formula; space group; system; theory; remark; conduction band minimum below the vacuum level [eV]
Sc2(SeO3)(SeO4)(TeO3); P21/c; (001) surface, ending in O over O, Se and Te, from the bulk band edges; HSE; -; 3.13
monoclinic Na(H3PO4)(HSO4); P21, #4; (101) face, outermost layer Na, subsurface H, from the bulk band edges; r2SCAN+rVV10; -; 1.46
hexagonal Nd3CuSnS7; P63, #173; (0001) face, outermost layer a half-occupied layer of S, subsurface Cu, from the bulk band edges; HSE; 4f levels left out; 2.98
Ca2B2O5; P212121; (001) surface, ending in O over Ca, from the bulk band edges; HSE; -; 0.57
gahnite (ZnAl2O4); -; (111) face, outermost layer a half-occupied layer of Al, subsurface Zn, from the bulk band edges; HSE; -; -0.57
rhombohedral Ba3CaPdO6; R-3c, #167; (10-11) face, outermost layer Ba, subsurface O, from the bulk band edges; HSE; -; 1.43
M'-TmTaO4; -; (001) face, outermost layer a half-occupied layer of O, subsurface a half-occupied layer of O and O, from the bulk band edges; HSE; 4f levels left out; 3.12
BaC4O4; I4/mcm; (112) surface, ending in O over CO2, from the bulk band edges; HSE; -; 2.38
tetragonal Sr3CaMn2O8; P4mm, #99; (001) face, outermost layer O, subsurface Sr, MnO2 and Ca, from the bulk band edges; r2SCAN+U; -; 2.64
triclinic CsKMo3O10; P-1, #2; (001) face, outermost layer O, subsurface Cs, from the bulk band edges; r²SCAN; -; 3.13
1:2 ordered perovskite Ba3MgTa2O9; -; (0001) face, outermost layer a half-occupied layer of Mg, subsurface Ba, from the bulk band edges; r²SCAN; -; 0.20
cubic Bi2Pt2O7; Fd-3m, #227; (111) face, outermost layer 3 O, subsurface O, from the bulk band edges; r²SCAN; -; 4.86
RbBF4; Pnma; (001) surface, ending in F over F and Rb, from the bulk band edges; r²SCAN; -; 0.37
orthorhombic Ba5Ir2O10; C2221, #20; (010) face, outermost layer Ba (out of Ba3Ir2), subsurface O, 4 O, Ba2Ir2 (out of Ba3Ir2) and 2 O, from the bulk band edges; r²SCAN; -; 2.50
β-CoSO4; -; (110) face, outermost layer O, subsurface O, from the bulk band edges; r2SCAN+U; -; 4.43
orthorhombic LaCrSe3; Pnma, #62; (100) face, outermost layer Se, subsurface La, from the bulk band edges; r²SCAN; -; 4.80